First-principles data

Cr3Si-type Nb₃Si, point defect Pb_Si, 1/16 substitution; r2SCAN; lattice constant a: 5.115 Å; mean distance from the doped site to its 12 nearest neighbours: 2.969 Å; change in volume per atom: 1.045 %